First-principles data

We ran DFT-LDA on monoclinic ordered ZnGa0.5Al1.5O4 (No. 8) (ε_biax = +2.4% in the (100) plane) and found that its electron effective mass is 0.29 electron masses. We ran PBE+D3(BJ) on monoclinic PS2ScTe2 (No. 5) and found that its electron effective mass is 0.57 electron masses. We ran DFT (PBE) on MgSnN2 (I-42d) and found that its electron effective mass is 0.13 electron masses. We ran DFT (PBE) on monoclinic CO6SiSn (No. 3) and found that its electron effective mass is 0.71 electron masses. We ran DFT-LDA on monoclinic ordered W0.5Mo0.5Te2 (No. 8) (remark: doubtful) and found that its electron effective mass is 0.52 electron masses. When K2TlBiCl6 (Fm-3m) is calculated with DFT (PBEsol), the electron effective mass is 0.27 electron masses. We ran DFT (PBE) on rhombohedral GaInO3 (No. 167) and found that its electron effective mass is 0.15 electron masses. We ran DFT (PBE) on α-lithium metaaluminate (ε_biax = -0.75% in the (0001) plane) and found that its electron effective mass is 0.53 electron masses. When Ag2PbSnSe4 (I-4) (+3.38% shear strain between [110] and [001]) is calculated with DFT (PBE) (remark: doubtful), the electron effective mass is 0.41 electron masses. When monoclinic ordered W0.5Mo0.5S1.75Se0.25 (No. 6) is calculated with GFN1-xTB (tight binding) (remark: doubtful: it relaxed to a cell whose proportions differ from the given one's by over 8%), the electron effective mass is 0.81 electron masses. When antifluorite dirubidium oxide (No. 225) is calculated with DFT (PBEsol), the electron effective mass is 0.34 electron masses. When unstrained C (diamond, Fd-3m) is measured, the electron mass is 0.386 m_e (single crystal, conductivity, time-resolved cyclotron resonance). When C (Ia-3) (-2.4% biaxial strain in the (110) plane) is calculated with rSCAN, the electron effective mass is 0.42 electron masses. When SnSi5Ge6 (Pm) (+1.6% uniaxial strain along [100], other dimensions held) is calculated with GFN1-xTB (tight binding) (remark: doubtful: the gap is so narrow that the bands may be inverted), the electron effective mass is 0.32 electron masses. When tetragonal ordered Hf0.5Zr0.5O2 (No. 115) (under uniaxial strain of +1.6% in the [110] direction, other dimensions fixed) is calculated with DFT (PBE), the electron effective mass is 0.87 electron masses. When SnGe2Si3N8 (C2) (+1% biaxial strain in the (001) plane) is calculated with WC, the electron effective mass is 0.30 electron masses. We ran GLLB-SC on ferroelectric lithium tantalate (No. 161) (ε_biax = -1.2% in the (0001) plane) (remark: doubtful) and found that its electron effective mass is 1.29 electron masses.